{"compound": "3C-carborundum", "space_group": "F-43m, No. 216", "system": "molybdenum replacing silicon, 3C polytype, charge 0, spin 1, about Td symmetry, nucleus: Si with 4 C at 1.88 to 1.89 Å, 5.34 Å from the atom with the most spin, mean of 12 alike", "method": "DD-PBE0 on HSE06 geometries", "net spin on the atom (in its Voronoi cell) [electrons]": 0.001}
{"compound": "rutile tin(IV) oxide", "space_group": "P4_2/mnm, No. 136", "system": "chromium replacing tin, charge -1, spin 3/2, about D2h symmetry, nucleus: Sn with 6 O at 2.04 to 2.09 Å, 3.15 Å from the atom with the most spin, mean of 2 alike", "method": "HSE06", "net spin on the atom (in its Voronoi cell) [electrons]": 0.005, "net s spin on the atom (in its PAW sphere) [electrons]": 0.007, "net p spin on the atom (in its PAW sphere) [electrons]": 0.002}
{"compound": "Ge (germanium)", "system": "substitutional manganese atom, at the measured lattice, charge -1, spin 2, about Cs symmetry, nucleus: Ge with 3 Ge at 2.42 to 2.46 Å and 1 Mn at 2.46 Å, 2.46 Å from the atom with the most spin, mean of 2 alike", "method": "DD-PBE0 on HSE06 geometries", "net spin on the atom (in its Voronoi cell) [electrons]": -0.014}
{"compound": "Si (elemental silicon)", "system": "complex formed by a substitutional gallium atom and a substitutional tellurium atom, charge 0, spin 1/2, about C3v symmetry, nucleus: Si with 4 Si at 2.36 Å, 4.48 Å from the atom with the most spin, mean of 3 alike, the lower in isotropic coupling's size of 2 such", "method": "HSE06", "remark": "the cell is far too small for this state; sensitive to the k-mesh", "net spin on the atom (in its Voronoi cell) [electrons]": 0.002, "net s spin on the atom (in its PAW sphere) [electrons]": 0.001}